Crystal  System  Theory  Remark  d(C–H) [Å]  min. C-C bond distance [Å]  Length of the longest carbon–carbon bond [Å]  Shortest adsorbate–surface C–Mo distance [Å]  max. C-Mo bond length (adsorbate-substrate) [Å]  Vertical distance above the highest heavy atom of the adsorbate-free surface [Å]
Mo(110) (clean surface)  C atom (in C8H13Pt; bonded to H and 2 C, and to 3 Mo of the surface; one of 2 alike) of the adsorbed product of the step Pt(MeCp)Me3 → Pt(MeCp)Me2* + Me*, coverage 0.89 × 10¹⁴ cm⁻²  r2SCAN+rVV10  the product may have lower forms  1.10  1.50  1.54  2.38  2.60  1.9